DFT results

MgLa2GeO6 in R-3, Sb substituting for Ge, 1 in 7; r2SCAN-L; net spin magnetic moment per cell 1 μB; highest spin moment of any atom 0.321 μB
Hf<sub>2</sub>V<sub>3</sub>Pt in R-3m, neutral Pt vacancy, 24-site supercell, all Δμ = 0 relative to the elemental phases; rev-vdW-DF2 (remark: doubtful: it includes the strain energy of another functional's geometry); energy of formation 5.45 eV
NaCa<sub>2</sub>TlI<sub>6</sub> in Amm2, Cl dopant on an I site (site 1 of 4), site fraction 1/18; HSE03; computed width of the largest electronic gap close to E<sub>F</sub> 4.163 eV; computed energy gap between occupied and unoccupied states 4.163 eV
FeNi<sub>5</sub> in P4/mmm, (110) surface, 10.4 Å thick film; EAM (force field); γ<sub>surf</sub> 1.82 J m-2
1T-PtSe2 in P-3m1, Cd substituting for Pt, 1 in 9; SCAN+rVV10; density of states N(E) averaged over approximately E<sub>F</sub> ± 0.4 eV 0.243 states/eV per atom
Pb<sub>4</sub>CdTe<sub>2</sub>S<sub>3</sub> in Immm; SCAN (remark: doubtful: it includes the strain energy of another functional's geometry); E<sub>form</sub> -0.46 eV atom⁻¹
RhPtNi<sub>2</sub> in P4mm; PET-OMat-S (machine-learned potential); E<sub>form</sub> 0.01 eV atom⁻¹
In<sub>4</sub>P<sub>3</sub>As in Pmm2, S dopant on an As site, site fraction 1/4; PBEsol; ΔE<sub>sub</sub> 0.05 eV